According to HSE06, an oxygen-on-nitrogen substitution in w-aluminium nitride (net magnetization 1 μB (q = 0), 0 μB (q = -1)) (remark: one charge is never the lowest (negative U)) has a mass-weighted displacement ΔQ between charge states 0 and -1 of 3.90 amu^½ Å and a largest atomic displacement between the 0 and -1 charge states of 0.76 angstrom. According to HSE06, a pair made of an interstitial lithium atom and a carbon-on-oxygen substitution in α-quartz silicon(IV) oxide (spin state with total moment 2 μB for defect charge +1 and 1 μB for defect charge 0, metastable form of the defect at charge +1) (remark: the pair isn't bound at some charges) has a mass-weighted displacement ΔQ between charge states +1 and 0 of 1.95 amu^½ Å and a largest atomic displacement between the +1 and 0 charge states of 0.21 angstrom. At the HISS level, a pair made of a hafnium-on-silicon substitution and a carbon-on-silicon substitution in β-trisilicon tetranitride (space group P6₃/m, hexagonal) (net magnetization 0 μB (q = -2), 1 μB (q = -3)) (remark: it has rearranged away from the named sites) shows a mass-weighted displacement ΔQ between charge states -2 and -3 of 1.24 amu^½ Å and a largest atomic displacement between the -2 and -3 charge states of 0.13 angstrom.